DFT results

According to r2SCAN, Ti$_{8}$RhPd$_{3}$ (P4/mmm, #123) has a reflectance (450 nm) of 56 %, a reflectance (550 nm) of 62 %, a reflectance (633 nm) of 62 % and a reflectance (650 nm) of 62 %.
At the r²SCAN+rVV10 level, CaGa$_{2}$Br$_{8}$ (C2/m, #12) shows a distance to the next valence band of 0.01 eV.
At the r²SCAN+rVV10 level, C$_{2}$H$_{5}$CdN$_{3}$O$_{5}$S (P-1, #2) shows a nearest neighbours (Cd–O) of 2.30 Å.
At the r2SCAN level, Ba5GeSi2 (I4/mcm) shows a mean Bader charge (Ba) of 1.08 e, a mean Bader charge (Ge) of -2.20 e and a mean Bader charge (Si) of -1.60 e.
According to r2SCAN, Rb$_{2}$NaAl$_{2}$(PO$_{4}$)$_{3}$ (P2$_{1}$/c, #14) has a distance to the next valence band of 0.00 eV.
At the r²SCAN+rVV10 level, Nb2VTe2Se4 (P3m1) shows a states at Fermi level with spin-orbit coupling of 0.28 per eV per atom.
According to r2SCAN, Ba2MgAg4Zn3 (P-4m2) has a states at the Fermi level per eV per atom of its element (Ba 5d) of 0.78, a states at the Fermi level per eV per atom of its element (Ag 4d) of 0.030 and a states at the Fermi level per eV per atom of its element (Zn 3d) of 0.004.
According to r2SCAN, Ag$_{3}$(NO$_{3}$)$_{2}$(N$_{3}$) (Cmc2$_{1}$, #36) has a calculated least direct gap slope with log volume of 2.03 eV and a hydrostatic bulk modulus of 31.5 GPa.